Computed values

According to WC, LiCaSb (P4/nmm) (+3% biaxial strain in the (001) plane, other dimensions held) (remark: without LO-TO splitting) has a highest phonon wavenumber at q = 0 (without LO–TO splitting) of 363 cm-1. According to EAM (force field), Zr5CuPb3 (P63/mcm, No. 193) (+0.5% biaxial strain parallel to (10-10)) has a ΔE vs. the undeformed cell of -0.505 meV/atom and an average in-plane stress (tensile positive) of -0.546 GPa. According to PBE, Pb2ZrTiO6 (Pmm2, No. 25) (-1.5% biaxial strain parallel to (001)) (remark: doubtful) has a harmonic average of the effective mass of holes over crystal directions of 0.547 m0. According to MACE-MPA-0 (machine-learned potential), Cs2RbInF6 (Fm-3m) has a Hill-averaged shear modulus GH of 13.35 GPa, a Hill Young's modulus EH of 34.69 GPa, a C11 of 59.34 GPa, a C12 of 13.59 GPa, a C44 of 9.16 GPa and a VRH Poisson's ratio of 0.299. According to r2SCAN, Fe6CuSn4 (R-3m, No. 166) (pressure: 20 GPa) has a mean density of states in a window of roughly ±0.4 eV centred on EF of 0.378 states/eV per atom, a spin polarisation near the Fermi level of -14.12 % and a max. atomic spin moment ms of 2.316 Bohr magnetons. According to PBEsol, HfMoTiN3 (Imm2, No. 44) has a density ρ of 9.864 g/cm³, a nearest-neighbor distance averaged over all atoms of 2.134 Å, a lattice parameter a of 3.044 Å, a length of lattice vector b of 4.335 Å, a cell parameter along the c axis of 9.296 Å and a Mo-site bond length averaged over the 6 nearest neighbours of 2.200 Å. At the HSE06@PBE level, a 2D slab of WSeTe (biaxially strained in plane by +2.4%) shows a calculated lowest direct bandgap of 1.422 eV. At the PBE level, CdHgBeTe3 (P3m1, No. 156) (+0.75% uniaxial strain parallel to [1-100]) shows a CBM effective mass of 0.05 m0. According to GFN1-xTB (tight binding), ordered Sn0.25Si0.75C (Amm2, No. 38) (+1.6% uniaxial strain parallel to [100]) has a V/N of 11.8 A^3/atom. At the PBEsol level, Sn3N4 (I-43d) shows a CBM effective mass of 0.08 m0. According to r2SCAN, CaMn2P2 (P-3m1) (spins alternating (11-20) planes) has a total magnetic moment per atom of 0.00 Bohr magnetons per atom. According to LDA, LaYSe3 (P3m1, No. 156) has a V/N of 26.5 A^3/atom.